DFT results

Within r2SCAN+D3(BJ), NbOI2 [C2/m] is found to have a cell volume per atom of 27.1 Å^3/atom. Within DFT-r2SCAN, MgCd4Se2Te3 [R3m] is found to have a cell volume per atom of 32.3 Å^3/atom. AuLaSe<sub>2</sub> [Pnnm] (-4.5% (010) biaxial strain) was studied in WC, where its cell volume per atom equals 26.3 Å^3/atom. Ba2SrBr6 [P-62m] was studied in DFT-r2SCAN, where its cell volume per atom equals 32.7 Å^3/atom. Within DFT-PBEsol, MgCd2Zn4O7 [R3m] is found to have a cell volume per atom of 12.9 Å^3/atom. In<sub>2</sub>SrBa<sub>2</sub>As<sub>4</sub> [C2/m] was studied in SOGGA, where its cell volume per atom equals 28.8 Å^3/atom. BiRbO<sub>2</sub> [C2/c] was studied in DFT-r2SCAN, where its cell volume per atom equals 21.4 Å^3/atom. Within r2SCAN+D3(BJ), HfZrTiS2Se4 [#8] is found to have a cell volume per atom of 23.3 Å^3/atom. AsGaO<sub>2</sub>S [P4mm] was studied in DFT (LDA), where its cell volume per atom equals 13.7 Å^3/atom. Au<sub>3</sub>Na<sub>2</sub>KSbP [R3m] (-1.6% (0001) biaxial strain) was studied in r2SCAN+rVV10, where its cell volume per atom equals 23.9 Å^3/atom. Within DFT-PBEsol, ordered Cd<sub>0.75</sub>Zn<sub>0.25</sub>Se<sub>0.25</sub>Te<sub>0.75</sub> [Cm] is found to have a cell volume per atom of 31.0 Å^3/atom. Within MACE-MPA-0 (machine-learned potential), Cr3Al [Pm-3n] is found to have a cell volume per atom of 12.3 Å^3/atom. Within optB88-vdW, NiS<sub>6</sub>F<sub>2</sub> [C2/m] is found to have a cell volume per atom of 18.5 Å^3/atom. IrRu<sub>2</sub>W [Ama2] was studied in DFT-r2SCAN, where its cell volume per atom equals 14.2 Å^3/atom. BeCd<sub>3</sub>SeTe<sub>3</sub> [R3m] was studied in r2SCAN+D3(BJ), where its cell volume per atom equals 29.8 Å^3/atom. Within DFT-r2SCAN, ordered GeS<sub>0.2</sub>Se<sub>0.6</sub>Te<sub>0.2</sub> [R3m] is found to have a cell volume per atom of 24.0 Å^3/atom. NaClF<sub>6</sub> [R-3] was studied in PBEsol+D3(BJ), where its cell volume per atom equals 12.4 Å^3/atom. Within DFT (LDA), Li2InGaSe4 [I-4] (at 8 GPa) is found to have a cell volume per atom of 20.4 Å^3/atom. Within OFR2, HgCuAuSiS<sub>4</sub> [I-4] is found to have a cell volume per atom of 20.3 Å^3/atom. ordered Mg<sub>0.25</sub>Zn<sub>0.75</sub>Te [Pm] was studied in DFT-r2SCAN, where its cell volume per atom equals 29.9 Å^3/atom. Within DFT (LDA), CuAgF<sub>6</sub> [R-3] is found to have a cell volume per atom of 12.1 Å^3/atom. ZnHg<sub>6</sub>S<sub>2</sub>Se<sub>5</sub> [R3m] was studied in DFT-r2SCAN, where its cell volume per atom equals 27.5 Å^3/atom. Within DFT-PBEsol, Mo<sub>2</sub>VTa<sub>2</sub> [R-3m] is found to have a cell volume per atom of 15.7 Å^3/atom. Within DFT-PBEsol, Cu<sub>2</sub>AuSbS<sub>4</sub> [I-42m] is found to have a cell volume per atom of 20.2 Å^3/atom.